DFT results

crystal  case  method  remark  result
Cl incorporated on the Si sublattice where Si-terminated CoSi₂(111) meets Ti(0001) in a coincidence lattice  one solute per 0.86 nm² of interface, lattice-matched at 7:12 surface cells with a 10.9° twist, mismatch strain of -2.2% and -2.2% taken up by Ti  r²SCAN  not checked against measurements; an idealized interface, with no sites tried inside the Ti; the partner has distorted; the fracture surfaces are metastable; the host has moments that may be an artifact; the interface was relaxed in a higher electronic state; the conductor would break within itself first  free-surface segregation energy from a substitutional site in bulk CoSi2 (negative if bound) (solute on the Ti fracture surface) -5.02 eV
Cu substituting for Co at the coincidence interface of Si-terminated CoSi2(111) with N-terminated WC-type TaN(0001)  one solute atom per 0.86 nm², matched at 7:12 surface cells, rotated by 10.9°, TaN strained by -2.2% and -2.2%  r²SCAN  not checked against measurements; an idealized interface, with no sites tried inside the TaN; a lower structure may exist; the clean interface may be only metastable; the conductor would break within itself first; the fracture surfaces are metastable  free-surface segregation energy from a substitutional site in bulk CoSi2 (negative if bound) (solute on the CoSi2 fracture surface) -0.58 eV
Cl substituting for Co at the coincidence interface of Si-terminated CoSi2(111) with bcc Ta(110)  one solute per 1.22 nm² of interface, lattice-matched at 5:8 surface cells with a 24.7° twist, mismatch strain of 0.5% and -1.5% taken up by Ta  r²SCAN  not checked against measurements; an idealized interface, with no sites tried inside the Ta; the conductor would break within itself first  free-surface segregation energy from a substitutional site in bulk CoSi2 (negative if bound) (solute on the CoSi2 fracture surface) -3.99 eV
Co substituting for Si at the coincidence interface of Si-terminated CoSi2(111) with N-terminated wurtzite AlN(000-1)  AlN strained 0.7% and 0.7% to fit a 9:13 surface-cell match at 13.9°, antisite density one per 1.10 nm²  r²SCAN  not checked against measurements; an idealized interface, with no sites tried inside the AlN; the conductor would break within itself first  free-surface segregation energy from a substitutional site in bulk CoSi2 (negative if bound) (antisite atom on the CoSi2 fracture surface) -1.04 eV